With PBEsol ΔSCF on r2SCAN geometries, we obtain for Zn substituting for Ti in rutile TiO2 (charge 0, atom: O with 1 O at 1.48 Å and 2 Ti at 1.98 to 2.13 Å, 2.9 Å from the defect) (remark: such values missed their lab check) an O 1s core-level shift relative to the perfect crystal of 2.19 eV.
Calculations on an O atom (bonded to 1 Al at 1.70 Å and 1 Hf at 1.90 Å with an angle of 147°; 1.5 Å from the defect's centre; 0.4 Å into the amorphous Al2O3 from the interface) at an O vacancy (charge +2; 0.5 Å into the amorphous Al2O3 from the interface) in a stack of amorphous HfO2 film on amorphous Al2O3 with HSE06 ΔSCF (remark: atoms' shifts narrowly missed their lab check; one small model of the interface; includes a wider rearrangement of the stack) yield an EB(O 1s, with defect) − EB(O 1s, same atom without defect) of -0.11 eV.
Calculations on an O atom (bonded to 1 Al at 1.75 Å and 1 Ga at 1.86 Å with an angle of 111°; 0.1 Å into the amorphous Al2O3 from the interface) in a stack of Al2O3 on cation-terminated In0.5Ga0.5As(001) with HSE06 ΔSCF (remark: atoms' shifts narrowly missed their lab check; one small model of the interface; the alloy is an ordered stand-in) yield an O 1s binding energy shift relative to the average inside the amorphous Al2O3 of -1.63 eV.
With r2SCAN ΔSCF on HSE06 geometries, we obtain for an O atom (bonded to 2 Si at 1.60 to 1.67 Å with an angle of 148°; 3.4 Å from the defect's centre; 1.6 Å into the amorphous SiO2 from the interface at the C face (000-1) of 4H-SiC) at interstitial C (charge -1; spin moment 1 μB; 0.4 Å into the amorphous SiO2 from the interface at the C face (000-1) of 4H-SiC) in a stack of SiO2/4H-SiC (polar faces, model 3) (remark: atoms' shifts narrowly missed their lab check; one small model of the interface; the mean of any spin-split line; a lower structure may be missing) a ΔEB(O 1s) referenced to the average line position inside the a-SiO2 layer without the defect of -1.88 eV.
With HSE06 ΔSCF on r2SCAN geometries, we obtain for an O atom (neighbours Ga at 1.98 Å (which has 5 O), In at 2.07 Å (4 O), In at 2.08 Å (5 O); 3.18 Å from the defect) at an O vacancy (charge +2; the missing O was bonded to 2 In, 1 Ga and 1 Zn; nearest metals In at 2.3 Å, Zn at 2.5 Å, In at 3.0 Å, Ga at 3.3 Å and Ga at 3.4 Å) in InGaZnO4 quenched into the amorphous state at 270 K ps⁻¹ (remark: not checked against measurements; a learned potential made the glass; includes a lasting rearrangement of the glass; without the cell's charged background, about 0.2 eV higher per unit of positive charge) an O 1s core-level shift (CLS) from the mean O binding energy in the pristine film of -0.01 eV.
With HSE06 ΔSCF on r2SCAN geometries, we obtain for an O atom (neighbours In at 2.12 Å (which has 5 O), In at 2.15 Å (6 O), In at 2.39 Å (6 O), In at 2.40 Å (6 O)) in amorphous In-Zn-O with In:Zn = 2:1 (defect-free quenched configuration #2) (remark: not checked against measurements; a learned potential made the glass) an O 1s core-level shift (CLS) from the mean O binding energy in the pristine film of 0.38 eV.
Calculations on an O atom (bonded to 2 Hf at 1.99 to 2.02 Å with an angle of 153°; 1.7 Å from the defect's centre; 2.4 Å into the amorphous HfO2 from the interface) at an O vacancy (charge +2; 2.1 Å into the amorphous HfO2 from the interface) in a stack of non-crystalline HfO2 on top of a single MoS2 monolayer with r2SCAN ΔSCF on HSE06+D3(BJ) geometries (remark: atoms' shifts narrowly missed their lab check; one small model of the interface; not converged with the cell's size) yield a ΔEB(O 1s) referenced to the average line position inside the a-HfO2 layer without the defect of 0.21 eV.
Calculations on N substituting for O in baddeleyite (ZrO2) (charge -1, on the O site with 4 Zr at 2.15 to 2.27 Å, atom: O with 3 Zr at 2.05 to 2.14 Å, 4.3 Å from the defect) with r2SCAN ΔSCF (remark: such values missed their lab check) yield a ΔEB(O 1s) relative to the same site in the perfect lattice of -0.33 eV, an O 1s core-level binding energy shift relative to the average over O sites in the perfect crystal of -0.55 eV, an O 1s initial-state CLS vs. the equivalent site in defect-free bulk of -0.30 eV and a screening contribution to the O 1s binding-energy shift with respect to the corresponding site in the pristine crystal of -0.03 eV.
With PBEsol ΔSCF on r2SCAN+rVV10 geometries, we obtain for an O atom (bonded to H and C; donating an H bond to O) of intact adsorbed tBuCOOH on hydroxyl-covered monoclinic HfO2(-111) with OH densities of 2.3 nm⁻² (terminal) and 2.3 nm⁻² (bridging) (0.76 nm⁻² coverage) (remark: not checked against measurements; at best metastable, as a reacted form is lower) a core-level O 1s binding-energy shift (relative to O bonded to H and C in gaseous tBuCOOH) of -1.82 eV.
Calculations on F substituting for O in ZnO (charge +1, atom: O with 4 Zn at 1.93 to 1.99 Å, 3.2 Å from the defect) with r2SCAN ΔSCF (remark: such values missed their lab check) yield an O 1s core-level shift relative to the perfect crystal of 0.54 eV, an initial-state O 1s binding-energy shift with respect to the pristine crystal of 0.53 eV and a final-state contribution to the O 1s core-level shift relative to the perfect crystal of 0.01 eV.
With r2SCAN ΔSCF, we obtain for As substituting for Si paired with a vacant O site in α-quartz SiO2 (P3_221, #154) (charge -1, atom: O with 1 Si at 1.61 Å and 1 As at 1.83 Å, 1.8 Å from the defect) (remark: such values missed their lab check) an O 1s core-level shift relative to the perfect crystal of -1.99 eV, an initial-state O 1s binding-energy shift with respect to the pristine crystal of -1.23 eV and a final-state contribution to the O 1s core-level shift relative to the perfect crystal of -0.76 eV.
Calculations on an O atom (neighbours Ga at 1.81 Å (which has 4 O), Zn at 2.03 Å (5 O), Zn at 2.03 Å (5 O), In at 2.49 Å (6 O)) in amorphous In-Ga-Zn oxide (In:Ga:Zn = 1:3:6) (defect-free, quenched sample 4) with r2SCAN ΔSCF (remark: not checked against measurements; a learned potential made the glass) yield an O 1s core-level shift (CLS) from the mean O binding energy in the pristine film of -0.24 eV.
Calculations on an O atom (bonded to 1 H at 1.02 Å, 1 Si at 1.67 Å and 1 In at 2.14 Å; bonded to the added H; 1.3 Å into the amorphous SiO2 from the interface) at an O vacancy with added 2 H (charge +4; 0.8 Å into the amorphous SiO2 from the interface) in a stack of amorphous SiO2 on amorphous InGaZnO4 with r2SCAN ΔSCF on HSE06 geometries (remark: atoms' shifts narrowly missed their lab check; one small model of the interface; includes a wider rearrangement of the stack; the passivant doesn't stay bonded at the defect) yield an EB(O 1s, with defect) − EB(O 1s, same atom without defect) of 4.32 eV.
Calculations on an O atom (bonded to 1 Si at 1.60 Å and 1 Hf at 1.95 Å with an angle of 172°; 1.6 Å into the amorphous HfO2 from the SiO2/HfO2 interface nearest the channel's lower face) in a stack of Si(110)/SiO2/HfO2 stack with r2SCAN ΔSCF on HSE06 geometries (remark: atoms' shifts narrowly missed their lab check; one small model of the interface; includes this model's interface dipole) yield a shift in oxygen 1s binding energy from the average for atoms inside the amorphous SiO2 layer atop the channel of -1.27 eV.
Calculations on an O atom (of a hydroxyl; neighbours Ga at 2.05 Å (which has 6 O), In at 2.26 Å (5 O), In at 2.54 Å (5 O); H at 0.984 Å; 0.98 Å from the defect) at interstitial H (charge +1; as a hydroxyl; nearest metals Ga at 2.4 Å, In at 2.6 Å, Zn at 2.6 Å, Ga at 2.8 Å and In at 3.1 Å) in amorphous In-Ga-Zn-O (In:Ga:Zn = 3:2:1) with r2SCAN ΔSCF (remark: a learned potential made the glass; without the cell's charged background, about 0.2 eV higher per unit of positive charge) yield an O 1s core-level shift (CLS) from the mean O binding energy in the pristine film of 1.19 eV.
With HSE06 ΔSCF on r2SCAN geometries, we obtain for an O atom (of a hydroxyl; neighbours In at 2.18 Å (which has 6 O), In at 2.19 Å (6 O); H at 0.981 Å; 0.98 Å from the defect) at interstitial H (charge +1; as a hydroxyl; nearest metals In at 2.7 Å, In at 2.7 Å, In at 2.7 Å, Ga at 3.0 Å and In at 3.3 Å) in amorphous In-Ga oxide (In:Ga = 1:1) (remark: a learned potential made the glass; without the cell's charged background, about 0.2 eV higher per unit of positive charge) an O 1s core-level shift (CLS) from the mean O binding energy in the pristine film of 0.78 eV.